First-principles data

trigonal Te, substitutional Sb impurity, 3.7% Sb-doped; PBEsol; lattice constant a: 4.342 Å; lattice constant c: 5.862 Å; mean distance from the doped site to its 2 nearest neighbours: 2.916 Å; change in volume per atom: -0.375 %